{"compound": "AlB2-type zirconium diboride", "method": "HSE06", "remark": "without LO-TO splitting", "highest Γ-point phonon frequency [cm⁻¹]": 798}
{"compound": "La2O2Te", "space_group": "I4/mmm", "method": "PBEsol", "VRH shear modulus G [GPa]": 36.88, "polycrystalline Young's modulus (Hill) [GPa]": 94.85, "C11 [GPa]": 158.2, "C12 [GPa]": 41.46, "C13 [GPa]": 42.97}
{"compound": "monoclinic Li1 S1 Sc1 Te1", "space_group": "Cc", "method": "r2SCAN+D3(BJ)-ATM", "calculated band gap [eV]": 1.99}
{"compound": "tetragonal Ca1 Cd1 F4", "space_group": "P4/mmm", "system": "1:1 superlattice", "method": "LDA", "calculated band gap [eV]": 4.04}